DFT results

gas-phase reaction Si(NHMe)(OMe)3 → Si(OMe)3 + NHMe
functional: a collision-limit estimate on r2SCAN-D4//PBE0-D3(BJ)
remark: not checked against measurements
log10 of an upper bound on the high-pressure rate constant in s⁻¹ at 200 °C: -26.7
log10 of an upper bound on the high-pressure rate constant in s⁻¹ at 300 °C: -18.7
log10 of an upper bound on the high-pressure rate constant in s⁻¹ at 400 °C: -13.0

dehydrated a-SiO₂ surface carrying free OH groups (1.4 per nm²) alongside strained, exposed Si atoms, surface Si atom (bonded to 3 O, and to F of the adsorbate; 0.9 Å below the adsorbate-free surface's top heavy atom) beside reacted NF3 (split into FNO (with O from the slab, with no bond to the surface) and 2 × F (on Si)), adsorbed at an areal density of 0.69/nm²
functional: r2SCAN ΔSCF on r2SCAN+rVV10 geometries
remark: its lab check passed, but had no case like this; one small patch, and a learned potential made the glass; the surface is metastable, as it has a lower form; other products may be lower
Si 2p3/2 XPS binding energy referred to the vacuum level of the surface before adsorption and calibrated to a single measured peak: 109.15 eV
Si 2p3/2 CLS relative to the substrate component: 0.34 eV
Si 2p3/2 BE shift from the substrate line (initial-state part only): 0.03 eV
ΔBE_final(Si 2p3/2) vs. substrate peak: 0.31 eV

HfZrO4 in Pc, interstitial O next to interstitial O, polar orthorhombic phase, Hf and Zr in alternate (001) planes, charge +1, spin 1/2, about C1 symmetry, nucleus: Hf with 8 O at 2.05 to 2.36 Å, 2.19 Å from the atom with the most spin
functional: HSE06
remark: this charge is never the stable one; the isotropic part lacks core polarization
isotropic component of the ¹⁷⁷Hf hyperfine tensor: -9.04 MHz
¹⁷⁷Hf dipolar HFC A_dip (A∥ = A_iso + 2A_dip): -0.34 MHz

Me-amd adlayer on Ru(101̄1), 0.93 nm² cell, Me-amd: N,N'-dimethylacetamidinate
functional: optB88-vdW//rev-vdW-DF2
remark: not checked against measurements; a forced packing, past saturation
coverage-dependent average formation energy per adsorbate, θ = 4.3 nm⁻², relative to CH₄, NH₃ and H₂ in the gas phase: 3.40 eV

perovskite SrHfO3 with 1 Nb for Hf and 1 N for O in 8 formula units, lowest arrangement found, stress-free, space group P1
functional: r2SCAN+rVV10
remark: not checked against measurements
max. O displacement from ideal site: 0.45 angstrom
max. N displacement from ideal site: 0.31 angstrom

dangling bond on an N atom bonded to two Si, near Si₃N₄/polar-GaN interfaces, 4.8 Å into the amorphous Si3N4 from interface 2, the N face, (000-1), of GaN against Si3N4, total charge 0, reaction: N• + H2 → N-H + H
functional: LC-ωPBE + transition-state theory with a kT/h prefactor
remark: one path at one site in one model; not checked against measurements
zero-point-corrected log10 of the reverse reaction rate in s⁻¹ at 125 °C: 3.7
zero-point-corrected log10 of the reverse reaction rate in s⁻¹ at 400 °C: 7.7

gas-phase dissociation BMe2(OEt) → BMe2 + OEt
functional: ωB97M-V//ωB97X-D3(BJ)
remark: not checked against measurements; a structure keeps a stray imaginary mode
bond strength (BDE, 0 K): 5.83 eV

CH₃OH* → CH₃O* + H* on ethylbenzene-precovered Mo(110) (1.7 molecules/nm²), 1.75 nm² cell, PhEt: ethylbenzene
functional: rev-vdW-DF2
remark: this method missed its lab check on clean surfaces' barriers; the search may have missed a lower arrangement of the layer; the clean surface's cell may differ in width
change in transition-state energy from the clean surface, with both energies relative to the gas: 0.13 eV

amorphous ternary oxide containing indium and gallium in a mole ratio of 1 to 1, O atom (neighbours Ga at 1.87 Å (which has 4 O), Ga at 1.97 Å (5 O), In at 2.11 Å (3 O); 3.3 Å from the defect) at an O vacancy holding one H (charge 0; as H on metal; the missing O was bonded to 3 Ga; nearest metals Ga at 1.8 Å, In at 2.0 Å, Ga at 2.7 Å, Ga at 3.3 Å and Ga at 3.4 Å)
functional: r2SCAN
remark: not checked against measurements; a learned potential made the glass; this form is never the stable one in HSE06
isotropic component of the ¹⁷O hyperfine tensor: -18.7 MHz
smallest-magnitude principal value of the ¹⁷O hyperfine tensor: -6.2 MHz
¹⁷O hyperfine tensor eigenvalue of second-largest magnitude: -6.9 MHz
principal ¹⁷O hyperfine coupling constant of largest magnitude: -42.9 MHz

antipolar orthorhombic Pbca Hf₀.₅Zr₀.₅O₂ with a calcium cation fraction of 3.12% and a compensating oxygen-vacancy concentration of 1.56% of O sites, film constrained in plane to the (001) net of the polar phase, biaxially strained by -3%, own lowest-energy orientation, alloy modeled by one Zr₁₆Hf₁₅CaO₆₃ SQS
functional: r2SCAN+rVV10
remark: not checked against measurements
min(a_pc, b_pc, c_pc): 4.894 angstrom
intermediate-length cell edge in the pseudocubic setting: 5.095 angstrom
largest of the three pseudocubic cell lengths: 5.295 angstrom

w-aluminium nitride, K at the Al position, defect charge -2, conc. 1E20 cm-3, w/o free-carrier scattering, directional avg.
functional: PBEsol (partly with r2SCAN force constants) + T-matrix and Boltzmann transport
remark: the same calculation in r2SCAN missed its lab check on dopants that give free carriers
lattice thermal conductivity at 300 K with defect scattering from the mass difference only: 275 W/(m·K)

180° DW on (110) in o-Zr₀.₇₅Hf₀.₂₅O₂ (Pca21), with the tetragonal pattern reversed and the polar layers in register, cations ordered with one Hf in each 12-atom cell
functional: r2SCAN+rVV10
avg. Hf bond length, mid-domain: 2.144 angstrom
avg. Zr bond length, mid-domain: 2.160 angstrom
avg. Zr bond length, DW region: 2.162 angstrom
avg. Hf bond length, DW region: 2.142 angstrom
Zr mean bond length (moving domain wall, transition state): 2.165 angstrom
Hf mean bond length (moving domain wall, transition state): 2.116 angstrom

bare copper(111), reaction RuO4 → RuO3* + O* at a full inhibitor layer of 3-hexyne (bound by hexyne → C6H9* + ½ H2; 2.7 per nm²), supercell area 1.48 nm², p_gas = 10 Pa
functional: transition-state theory on optB88-vdW//r2SCAN+rVV10
remark: not checked against measurements; the inhibitors move aside, over an unknown barrier; with estimated vibrations
Arrhenius activation energy of the reaction from the adsorbed state at 250 °C: 0.67 eV
log10[k(250 °C)/s⁻¹] for the adsorbed precursor state reacting: 6.7
log10 of the backward rate constant (s⁻¹) at 250 °C: 10.2
log10(forward TOF / s⁻¹) at 250 °C, without the back reaction: 4.3

CoSi in P213, free-standing 0.51 nm thick (111) film, 8 atomic layers, unlike faces with the top one Co-terminated and cut 0.71 Å above the next Si layer
functional: PBEsol on rescaled r2SCAN geometries
remark: a lower magnetic state may have been missed; functionals differ widely on its moments
density of states at the Fermi level: 0.954 states/(eV atom)

m-hafnium dioxide, Ta interstitial defect, charge 0, spin 1/2, about C1 symmetry, nucleus: Hf with 7 O at 2.02 to 2.23 Å, 3.35 Å from the atom with the most spin
functional: HSE06
remark: hardly checked against measurements for such a metal; the orbital term is left out, and may be large; the isotropic part lacks core polarization
hafnium-177 hyperfine interaction tensor eigenvalue closest to zero: 7.68 MHz
¹⁷⁷Hf A-tensor eigenvalue of intermediate magnitude: 7.78 MHz
¹⁷⁷Hf principal hyperfine coupling constant (largest in magnitude): 8.34 MHz

reaction Si3H8* → SiH3SiH2* + SiH3* on Si-terminated C54-TiSi2(111) precovered with 10.3 Cl per nm², supercell area of 1.36 nm²
functional: harmonic transition-state theory on RPBE//rev-vdW-DF2
remark: the surface itself rearranges; the layer rearranges into a lower form than its reference; an adsorbed state may be short-lived; it may split as it lands; the layer has a lower arrangement that the search missed; the saddle has no imaginary mode on a rigid slab; counts from the reactant's rearranged layer; the top may be too high, as its layer is in a higher form than the reactant's; may include a further rebuilding of the surface; the reactant is unbound in this method, so this means little
log₁₀ of the forward rate constant k_f (s⁻¹) at 200 °C: -26.2
log₁₀ of the forward rate constant k_f (s⁻¹) at 300 °C: -19.8
log₁₀ of the forward rate constant k_f (s⁻¹) at 400 °C: -15.4

Cl_O in amorphous In-Ga-Zn-O (In:Ga:Zn = 1:2:1), O site with d(O–Ga) = 1.85 Å, d(O–Zn) = 1.94 Å, d(O–In) = 2.27 Å in the defect-free cell
functional: DD-PBE0
remark: a learned potential made the glass; not checked against measurements; one site in one model
charge-state transition level (−1/+1) under the CBM: -0.27 eV

gaseous CoCl2(PMe3)
functional: ωB97M-V//PBE0-D3(BJ)
remark: a ground state's spin is unsure
ground-state spin multiplicity: 4

TiCl4 adsorbed on bare Ni(111), coverage 1.20 per nm², intact
functional: r2SCAN+rVV10
remark: at best metastable, as a reacted form is lower in r2SCAN+rVV10
deformation energy of the surface: 0.33 eV
adsorbate deformation energy: 3.14 eV
adsorbate-surface interaction energy relative to the deformed fragments: -6.16 eV
nonlocal dispersion contribution to the adsorption energy: -0.78 eV
zero-point vibrational energy difference upon adsorption: 0.00 eV
maximum harmonic frequency of the adsorbate: 344 1/cm

diamond cubic Si in Fd-3m, B on Si's site next to interstitial C, charge 0, spin 1/2, about C2v symmetry, nucleus: Si with 4 Si at 2.34 to 2.36 Å, 4.55 Å from the atom with the most spin, mean of 4 alike
functional: PBEsol on HSE06 geometries
net spin within the atom's Voronoi cell: 0.014 electrons

IGZO in #160, B at the Zn position, modeled as ordered, q = +1 defects at 1E20/cm³, no phonon scattering by electrons or holes
functional: r2SCAN + T-matrix and Boltzmann transport
remark: this method missed its lab check on dopants that give free carriers; the defect's scattering is probably a little low; the real, disordered material conducts heat much less well
average phonon-defect scattering rate at 0.5 THz due to force-constant changes only: 0.022 ns⁻¹
average phonon-defect scattering rate at 1 THz due to force-constant changes only: 0.43 ns⁻¹
average phonon-defect scattering rate at 1.5 THz due to force-constant changes only: 3.4 ns⁻¹
average phonon-defect scattering rate at 2 THz due to force-constant changes only: 34 ns⁻¹
average phonon-defect scattering rate at 3 THz due to force-constant changes only: 75 ns⁻¹
average phonon-defect scattering rate at 4 THz due to force-constant changes only: 94 ns⁻¹

BaPt₅ in #191, r²SCAN geometry
functional: r2SCAN+SOC + Boltzmann transport with a constant relaxation time
remark: the same calculation in r2SCAN missed its lab check on Hall coefficients for a constant mean free path; the mean Hall coefficient's sign depends on the scattering that is assumed; may not be converged
weak-field ordinary Hall coefficient at 295 K with the magnetic field along the a axis: 0.125 ×10⁻¹⁰ m³/C
ordinary Hall resistivity per unit field ρ_H/B at 295 K for weak B along c (negative for electron-like conduction): 2.38 ×10⁻¹⁰ m³/C
orientationally averaged weak-field ordinary Hall coefficient at 295 K: 0.877 ×10⁻¹⁰ m³/C

electron-induced cleavage of a free Mo(CO)₅(PH₃) molecule into neutral Mo(CO)₄(PH₃), the CO⁺ fragment ion and 2 outgoing electrons
functional: B2GP-PLYP-D3(BJ)//ωB97X-D3(BJ)
remark: not checked against measurements
E_th (thermochemical, 0 K): 15.81 eV

metathesis reaction ScBr₃(g) + SiH₃N(CH₃)₂(g) → Sc(N(CH₃)₂)Br₂(g) + SiH₃Br(g)
functional: ωB97X-D3(BJ)
d(Sc-Br) for the reacting bond of reactant 1: 2.41 angstrom
Mayer bond order of the first reactant's reacting scandium–bromine bond: 1.12
atomic charge of Sc in the first reactant from Hirshfeld population analysis: 0.59 e
second reactant's reacting Si–N bond length: 1.72 angstrom
second-reactant Mayer bond order for the Si–N bond that undergoes reaction: 1.11
charge on the silicon centre in the second reactant by Hirshfeld partitioning: 0.34 e